r²SCAN+SOC predicts that the (100) surface of tetragonal ThAsS in P4/nmm, No. 129 (6.0 Å thin film) has a work function of 3.41 eV.
r2SCAN gives hexagonal Ca<sub>3</sub>CuIn<sub>3</sub>Si<sub>2</sub> in P-62m, No. 189 a mean atomic volume of 22.4 Å³/atom.
r2SCAN predicts that W<sub>Bi</sub> in monoclinic Ag<sub>2</sub>SnBiTe<sub>4</sub> in P2/m, No. 10 (1 in every 4 substituted) (remark: doubtful: a missing or small moment may come from starting with too little spin, or none) has a ⟨d⟩ from the doped site to its 6 NNs of 2.764 Å and a per-atom volume change ΔV/V<sub>0</sub> of -1.487 %.
rVV10 predicts that an atomically thin sheet of monoclinic ordered PtS<sub>1.25</sub>Te<sub>0.75</sub> in Pm, No. 6 (layer number N = 1) (remark: doubtful) has a valence band maximum below the vacuum level of 5.05 eV.
PBEsol predicts that Pd2InSb in P21/c has an average DOS within approximately ±0.4 eV of the Fermi level of 0.292 states/eV per atom.
PBEsol gives the (100) surface of Pd6CuAs in I4/mmm (8.1 Å film) an average DOS within approximately ±0.2 eV of the Fermi level of 0.795 states/eV per atom.
HSE06 gives the (110) surface of monoclinic Lu<sub>2</sub>Ge<sub>2</sub>O<sub>7</sub> in C2/m, No. 12 (10.7 Å thin film) a theoretical VBM–CBM gap of 5.32 eV.
optPBE-vdW gives Se substituting for As (4-fold site) in Ca2AgCu4As3 in C222 (1 in 9) an average DOS within approximately ±0.4 eV of the Fermi level of 0.295 states/eV per atom.
r2SCAN gives rhombohedral ordered BaGa<sub>0.5</sub>Al<sub>0.5</sub> in R3m, No. 160 a lattice parameter along the a axis of 4.498 Å and a unit-cell edge length c of 27.83 Å.
PBEsol+SOC predicts that the (100) surface of tetragonal Cs<sub>2</sub>RhF<sub>4</sub>Cl<sub>2</sub> in I4/mmm, No. 139 (3.5 Å thin film) has a highest spin magnetic moment among all atomic sites of 0.572 Bohr magnetons and a maximum on-site orbital magnetic moment (absolute value) of 0.299 Bohr magnetons.
PBEsol predicts that Pt<sub>In</sub> in InTe-II (1 in every 16 substituted) has an average DOS within approximately ±0.4 eV of the Fermi level of 0.414 states/eV per atom.
r²SCAN+D3(BJ) predicts that VPt3Te8 in P-3m1 has an average DOS within approximately ±0.4 eV of the Fermi level of 0.471 states/eV per atom, a spin polarization ratio near the Fermi energy of 41.50 % and a highest spin magnetic moment among all atomic sites of 2.129 Bohr magnetons.
WC predicts that Cs2CaZn2S4 in C2/m has an E<sub>form</sub> of -1.30 eV/atom.
HSE06 predicts that I<sub>Br</sub> in tetragonal Rb<sub>2</sub>CdCl<sub>2</sub>Br<sub>2</sub> in I4/mmm, No. 139 (1 in every 10 substituted) has a theoretical largest energy gap near the Fermi level of 3.810 eV and a theoretical E<sub>gap</sub> (HOMO-LUMO) of 3.810 eV.
r²SCAN+SOC predicts that tetragonal ordered Ta<sub>0.8</sub>Nb<sub>0.2</sub>Ir in P4/mmm, No. 123 has an average DOS within approximately ±0.4 eV of the Fermi level of 0.772 states/eV per atom.
r2SCAN gives the (110) surface of tetragonal RuPtNi<sub>2</sub>Al<sub>2</sub> in P4mm, No. 99 (3.9 Å thin film) a surface energy σ of 1.95 J/m².
HSE06 predicts that Ag<sub>Zn</sub><sup>×</sup> in tetragonal Ag<sub>9</sub>Zn<sub>2</sub>Al in P4/mmm, No. 123 (pure-element reservoirs, 24-atom supercell) (remark: doubtful: it includes the strain energy of another functional's geometry) has a formation energy of 0.19 eV.
PBEsol predicts that Ni<sub>In</sub> (site 1 of 3) in rhombohedral In<sub>7</sub>Te<sub>10</sub> in R32, No. 155 (1 in every 14 substituted) (remark: doubtful) has a net spin magnetization integrated over the cell of 0.198 Bohr magnetons and a highest spin magnetic moment among all atomic sites of 0.052 Bohr magnetons.
r2SCAN gives V<sub>Ca</sub><sup>×</sup> in rhombohedral CaAu<sub>3</sub>Al<sub>7</sub> in R-3c, No. 167 (pure-element reservoirs, 44-atom supercell) a formation energy of 3.10 eV.
TM predicts that the (010) surface of orthorhombic TaNiP in Pnma, No. 62 (7.1 Å thin film) (remark: doubtful: it includes the strain energy of another functional's geometry) has a surface energy σ of 2.66 J/m².
vdW-DF-cx predicts that a neutral Nb vacancy in CsBiNb2O7 in Pmc21 (44-atom cell, from the pure elements) (remark: doubtful: it includes the strain energy of another functional's geometry) has a formation energy of 12.68 eV.
PBEsol predicts that Al4As3P in Pm-3m has a theoretical VBM–CBM gap of 0.00 eV.
PET-OMAD-S (machine-learned potential) predicts that HfRuPdGa in I-4m2 has a softest optical mode frequency at q = 0 (negative if unstable) of 134.2 cm⁻¹.
PBEsol predicts that As<sub>P</sub> in tetragonal Cu<sub>5</sub>AlP in P4/mmm, No. 123 (1 in every 4 substituted) has an average DOS within approximately ±0.4 eV of the Fermi level of 0.303 states/eV per atom.
PBEsol gives tetragonal NbVCo<sub>2</sub> in P4/mmm, No. 123 a mean magnitude of the group velocity on the Fermi surface of 2.295 10⁵ m/s, a spin polarization ratio near the Fermi energy of 23.11 % and a highest spin magnetic moment among all atomic sites of 0.334 Bohr magnetons.
LDA gives the (10-10) surface of hexagonal Y<sub>3</sub>CoAl<sub>3</sub>Sn<sub>2</sub> in P-62m, No. 189 (18.6 Å thin film) (remark: doubtful: it includes the strain energy of another functional's geometry) a surface energy σ of 1.26 J/m².
PBEsol predicts that Pt3AgO6 in Cmmm has a mean atomic volume of 11.6 Å³/atom.
SCAN+rVV10 predicts that CsRb3Sn4Bi4 in Cm (remark: doubtful: it includes the strain energy of another functional's geometry) has an E<sub>form</sub> of -0.34 eV/atom.
r2SCAN gives Sb<sub>S</sub> in orthorhombic Na<sub>2</sub>CoS<sub>2</sub> in Ibam, No. 72 (1 in every 12 substituted) an average DOS within approximately ±0.4 eV of the Fermi level of 0.246 states/eV per atom, a spin polarization ratio near the Fermi energy of -36.29 %, a net spin magnetization integrated over the cell of 17.36 Bohr magnetons and a highest spin magnetic moment among all atomic sites of 2.372 Bohr magnetons.
r²SCAN+rVV10 gives the (110) surface of tetragonal La<sub>2</sub>Ni<sub>2</sub>O<sub>5</sub> in P4<sub>2</sub>/m, No. 84 (9.3 Å thin film) a theoretical lowest direct bandgap of 0.962 eV.
r2SCAN gives the (010) surface of orthorhombic CrIr<sub>5</sub> in Cmmm, No. 65 (22.7 Å thin film) (remark: doubtful) a work function of 5.29 eV.
HSE06 predicts that a (100)-oriented slab of SrCu<sub>2</sub>As<sub>2</sub> (around 11 Å in thickness, indices relative to the ordered structure's axes, outermost Cu exchanged for Ag) has a work function of 4.02 eV.